Calculated properties

According to DFT-r2SCAN, the hafnium–vacancy complex (HfZr–VO) in monoclinic ZrO2 (space group P21/c, No. 14) (net charge 0, at the O lattice position having 4 Zr atoms 2.15 to 2.27 Å away) (remark: the vacancy's electrons may be shared out unevenly) has a Bader partial charge q on one zirconium atom lying 3.1 Å from the defect center of 2.39 e, a q_Bader(O) averaged over 2 atoms 3.2 Å from the defect center of -1.30 e, a q_Bader(O) averaged over 2 atoms 3.4 Å from the defect center of -1.38 e, a Bader partial charge q on one zirconium atom lying 3.4 Å from the defect center of 2.66 e and a Bader partial charge q on one oxygen atom lying 4.2 Å from the defect center of -1.30 e.